Calculated properties

Compound; Space group; System; Theory; Remark; Result
4H-SiC; P63mc; Be on Si's site next to interstitial H, 4H polytype, charge 0, spin 1/2, on the quasi-cubic site of Si, about C1 symmetry, nucleus: H with 1 C at 1.08 Å, part of the defect, 2.45 Å from the atom with the most spin; r²SCAN on HSE06 geometries; -; "¹H isotropic hyperfine coupling constant 0.09 MHz; ¹H anisotropic hyperfine constant b (A∥ = a + 2b) 1.60 MHz; Voronoi atomic spin population ρ 0.003 electrons"
beta-Ga2O3; C2/m; Al on Ga's site next to Ca on Ga's site, charge 0, spin 1/2, on the Ga site with 6 O at a mean 2.00 Å and the Ga site with 6 O at a mean 2.00 Å, about C1 symmetry, nucleus: Ga with 4 O at 1.79 to 1.88 Å, 3.37 Å from the atom with the most spin; r²SCAN on HSE06 geometries; "the isotropic part lacks core polarization; in a test radical the isotropic part was over 25% off the all-electron value"; "isotropic hyperfine parameter a(⁶⁹Ga) -13.5 MHz; Ga-69 dipolar hyperfine constant A_dip (A∥ = A_iso + 2A_dip) 0.57 MHz"
β-Si3N4(0001) with 6.0 NH2 and 6.0 NH per nm²; -; "reaction N-SiHCl2* + NH2 → N-SiCl2* + NH3 (hydrogen abstraction by a radical; following N-H* + SiHCl3 → N-SiHCl2* + HCl; the grafted Si is bonded to one NH of the surface), 1.50 nm² cell"; HSE06-D3(BJ)//r²SCAN+rVV10 with a CCSD(T) cluster correction; "not checked against measurements; no other adsorption site was searched"; reactant adsorption energy (negative if bound) -0.21 eV
atomic chlorine adsorbed on the Si-terminated (10-12) surface of NbSi2 with 13.7 preadsorbed oxygen atoms per nm²; -; 1.53 nm² cell; rev-vdW-DF2; "the surface itself rearranges; the layer rearranges into a lower form than its reference; the layer has a lower arrangement that the search missed; may include a further rebuilding of the surface"; "net Bader charge of the adsorbate -0.73 e; ΔΦ (after minus before adsorption) 0.03 eV; highest harmonic wavenumber of the adsorbate 384 cm-1"
*RuOF4 → *RuF4 + *O on Ru(0001) predosed with zinc to 15.7 atoms nm⁻²; -; 1.02 nm² cell; rev-vdW-DF2; "this method missed its lab check on clean surfaces' barriers; the barrier may be far too high, as the path may not begin at the reactant's lowest pose; it binds differently on the clean surface"; transition-state energy relative to that on the clean surface, both referenced to the gas phase 2.19 eV
amorphous multicomponent oxide with In, Ga and Zn cations in a mole ratio of 2:1:3; -; "O atom (bonded to 2 In and 2 Zn; 2.67 Å from the defect) at interstitial H (charge -1; as a hydroxyl; nearest metals Zn at 2.5 Å, In at 2.5 Å, Zn at 2.5 Å, Zn at 2.6 Å and In at 2.7 Å)"; r2SCAN; "such values missed their lab check; a learned potential made the glass; it may ionize in a larger cell; metals trap two of the electrons, and in HSE06 such forms are almost never as stable as charge +1"; "¹⁷O quadrupole coupling C_Q (eQV_zz/h) -2.55 MHz; asymmetry parameter η of the electric field gradient tensor 0.09"
SiO2 layer on the (110) surface of silicon; -; "Si atom (bonded to 3 Si at 2.35 to 2.41 Å; 2.1 Å from the defect's centre; 8.7 Å into the Si from the interface) at a Si vacancy (charge -1; spin moment 1 μB; 8.6 Å into the Si from the interface) in a stack"; PBEsol ΔSCF on HSE06 geometries; "atoms' shifts narrowly missed their lab check; one small model of the interface; the frozen core made Si's shifts 12% too large in test molecules"; "Si 2p core-level shift in the initial-state approximation, with respect to the same atom in the absence of the defect -0.42 eV; ΔEB^final(Si 2p), screening term only, vs. the same atom without the defect -0.41 eV"
MoSi2; I4/mmm; free-standing 2.27 nm thick (110) film, 10 atomic layers; r2SCAN; -; electronic density of states at the Fermi energy, N(EF) 0.270 states/(eV atom)
amorphous In-Ga-Zn oxide (In:Ga:Zn = 1:4:1); -; "Ga atom (bonded to 5 O; 3.73 Å from the defect) at an O vacancy (charge +2; the missing O was bonded to 3 Ga; nearest metals Ga at 2.4 Å, Ga at 2.7 Å, Ga at 2.9 Å, Ga at 3.3 Å and Ga at 3.5 Å)"; r2SCAN; "not checked against measurements; a learned potential made the glass; without the cell's charged background, about 0.2 eV higher per unit of positive charge; with the core hole its sign may differ"; "initial-state Ga 1s core-level binding energy shift relative to the Ga average in the defect-free film -0.50 eV; initial-state chemical shift of the Ga 1s XPS binding energy from the same atom's defect-free value -0.05 eV"
amorphous multicomponent oxide with In, Ga and Zn cations in a mole ratio of 10:1:1; -; "O atom (bonded to 3 In and 1 Ga; 3.76 Å from the defect) at an O vacancy (charge 0; the missing O was bonded to 4 In; nearest metals In at 1.4 Å, In at 2.1 Å, In at 2.2 Å, In at 2.5 Å and In at 3.8 Å)"; LAK on r²SCAN geometries; "such values missed their lab check; a learned potential made the glass; it may ionize in a larger cell"; ¹⁷O quadrupole coupling C_Q (eQV_zz/h) -2.20 MHz
hydroxylated wz-ZnO(0001) (5.6 μ-OH nm⁻²); -; "O atom (in C2H7OSn; bonded to H and Sn, and to Zn of the surface; donating an H bond to O) of the adsorbed product of the step O-SnMe3* + H2O → O-SnMe2(OH)* + CH4 (earlier: SnMe4 binds at O-H and loses Me as CH4), coverage 0.92 per nm²"; PBEsol ΔSCF on r²SCAN+rVV10 geometries; "its lab check passed, but had no case like this; the slab has an unscreened polarization field; the slab's own field lowers the top's lines by roughly 0.2 eV against the substrate's; the product may have lower forms"; "O 1s core-level binding energy (CLBE, from the surface's pre-adsorption vacuum level, aligned to one measured peak) 534.51 eV; O 1s chemical shift referenced to the substrate's own O 1s line 0.98 eV"
amorphous Ga-Zn mixed oxide with a molar Ga-to-Zn ratio of 1:2; -; O atom (bonded to 4 Zn at 1.86 to 2.08 Å), defect-free, quenched sample 6; r2SCAN; "such values missed their lab check; a learned potential made the glass"; "¹⁷O quadrupole coupling C_Q (eQV_zz/h) 3.45 MHz; asymmetry parameter η of the electric field gradient tensor 0.74"
amorphous In-Ga mixed oxide with a molar In-to-Ga ratio of 1:5; -; "O atom (bonded to 1 In and 2 Ga; to 3 Ga without the defect; 2.58 Å from the defect) at an O vacancy (charge +2; the missing O was bonded to 1 In and 2 Ga; nearest metals Ga at 2.1 Å, Ga at 2.4 Å, In at 2.5 Å, Ga at 3.6 Å and Ga at 3.6 Å)"; r2SCAN; "not checked against measurements; a learned potential made the glass; includes a lasting rearrangement of the glass; without the cell's charged background, about 0.2 eV higher per unit of positive charge; with the core hole its sign may differ"; "initial-state O 1s core-level binding energy shift relative to the O average in the defect-free film 0.36 eV; initial-state chemical shift of the O 1s XPS binding energy from the same atom's defect-free value 0.15 eV"
reaction CoCp(CO)2* → CoCp(CO)* + CO* on Co/Si-terminated CoSi(100) precovered with 20.5 Co per nm²; -; 1.56 nm² cell; rev-vdW-DF2; "this method missed its lab check on clean surfaces' barriers; no saddle was found on the path"; highest energy on the proposed pathway, relative to the vapor-phase reactant -3.32 eV
monoclinic HfO2(001) between TaN(001) electrodes; -; "Ta atom (bonded to 5 N at 1.97 to 2.53 Å; 2.0 Å from the defect's centre; in the electrode's outer plane) at an O vacancy (2.0 Å into the monoclinic HfO2(001) from the electrode's outer plane) in a stack"; LAK ΔSCF on r²SCAN geometries; "atoms' shifts narrowly missed their lab check; one small model of the interface; the stack has a lower, rebuilt form; atoms move off their sites"; ΔEB(Ta 4f) relative to the same atom in the defect-free system -0.06 eV
Si0.5Ge0.5(100), with OH on each dimer's Si and H on its Ge, on alternate sides of the row; -; "band of the antisymmetric C-H stretch of CH3 bonded to N (the lower in wavenumber of 2 such; 8 modes per cell) at the reacting site after the step O-H* + Hf(NMe2)4 → O-Hf(NMe2)3* + HNMe2, 1.2 nm² cell"; r²SCAN+rVV10; "one random arrangement of the alloy; the product may have lower forms"; "avg. bond length (stretching bonds) 1.101 Å; Cartesian force constant of the bonded pair projected onto the bond axis 27.5 eV/Å²"
clean GaAs(001)-c(4×4)β, strained by +3.0% in its plane; -; neutral Zn atom on Ga's site, 1.35 nm² cell; rev-vdW-DF2//r²SCAN+rVV10; "r2SCAN+rVV10 missed its lab check; a carrier lies partly on the slab's underside; may include the trapping of the dopant's carrier"; "ΔE_seg, 9th → 3rd atomic layer (< 0 if favourable) -0.18 eV; E_seg (atomic layer 9 → 5, negative = favorable) -0.06 eV; E_seg (atomic layer 9 → 7, negative = favorable) -0.02 eV"
excess Pt atom in non-crystalline Ru50Ta50; -; relaxed from the largest voids, mean over sites; PBEsol on r²SCAN geometries; "not checked against measurements; a learned potential made the glass"; "dissolution energy relative to bulk Pt -0.49 eV; insertion energy at the transition state of the easiest hop, with respect to bulk Pt 0.97 eV"
Sn(CH2)(CH3)3 + H2O abstraction channel of the gas-phase Sn(CH3)4 + OH reaction; -; -; ωB97X-D3(BJ); -; "Hirshfeld atomic charge of tin in product 1 0.51 e; r(O–H) for the bond formed in the second product 0.96 Å; O–H Mayer bond order in the second product (new bond) 1.00; charge on the oxygen centre in the second product by Hirshfeld partitioning -0.33 e"
Pd monomer on Cu(110); -; -; r²SCAN+rVV10; -; energy change on exchange with a surface atom -0.054 eV
amorphous In-Zn oxide (In:Zn = 5:1); -; "21 O atoms (those within 4 Å of the defect) at an O vacancy holding two H (charge 0; as two H on metals; the missing O was bonded to 3 In; nearest metals In at 1.8 Å, In at 2.3 Å, In at 2.4 Å, In at 3.1 Å and In at 3.3 Å)"; r2SCAN; "not checked against measurements; a learned potential made the glass"; average initial-state O 1s BE shift vs. the same atoms in the defect-free cell 0.06 eV
IGZO (InGaZnO4); P2/m; vacancy–Mg defect pair (V(In)–Mg(Zn)), with its cations ordered, on the In site with 6 O neighbours at a mean 2.19 Å, net spin 2 μB at charge -1 and 1 μB at charge -2; DD-r²SCAN; "the same atoms are lower as another defect; from an extrapolated curve; such barriers missed their lab check, and real ones can be far lower"; "classical electron capture barrier at charge -1 from the configuration coordinate diagram 0.11 eV; classical hole capture barrier at charge -2 from the configuration coordinate diagram 0.18 eV"
La2Hf2O7 (amorphous); -; reaction La-O + HF → La-F + H-O of one molecule with one La-O bond, at one 2.55 Å bond picked as typical, with the attacked La bonded to 8 O, and the leaving O to 1 Hf and 3 La at angles of 90°, 102° and 103° to the bond, before the molecule comes; r²SCAN+rVV10; a learned potential made the glass; "Bader atomic charge Q of the attacked lanthanum centre 2.15 e; leaving O Bader charge -1.34 e"
reaction TiCpCl3* + Si* → TiCpCl2* + SiCl* on Si/Ti-terminated Ti5Si3(0001); -; -; harmonic transition-state theory on rev-vdW-DF2; "this method missed its lab check on barriers; the program warned about an electronic state; an adsorbate's ring lies on the surface, and has nearly left its metal"; log10 of the reverse rate coefficient in s⁻¹ per surface site at 300 °C, for unit coverages of the reacting species -11.3